With rev-vdW-DF2, we obtain for Bi substituting for Se in PbSe (Cmcm) (1 in 12) a substitution energy of 2.02 eV.
Calculations on the (101) surface of PtSi4 (P4/nbm) (7.3 Å film) with PBE yield a work function of 4.59 eV.
With r2SCAN, we obtain for a two-dimensional (2D) nanosheet of Cd2AsPSe6 (remark: doubtful) an ionization energy of 6.09 eV.
Calculations on ZrNbC2 (R-3m) with PBE yield a volume of 12.0 Å³ per atom.